With DFT-r2SCAN, we obtain for F on C's site next to a vacancy of C in 4H-SiC [P63mc] (4H polytype, charge -1, on the C site with 4 Si at 1.89 Å) (remark: such values missed their lab check) an initial-state C 1s binding-energy shift from the perfect crystal (mean over 2 atoms 2.3 Å from the defect's centre) of -0.49 eV, an initial-state C 1s binding-energy shift from the perfect crystal (one atom 3.1 Å from the defect's centre) of -0.58 eV, an initial-state C 1s binding-energy shift from the perfect crystal (one atom 3.6 Å from the defect's centre) of -0.59 eV, an initial-state C 1s binding-energy shift from the perfect crystal (one atom 3.9 Å from the defect's centre, the lower in value of 2 sorts there) of -0.41 eV, an initial-state C 1s binding-energy shift from the perfect crystal (one atom 3.9 Å from the defect's centre, the higher in value of 2 sorts there) of -0.34 eV and an initial-state C 1s binding-energy shift from the perfect crystal (one atom 4.3 Å from the defect's centre) of -0.16 eV.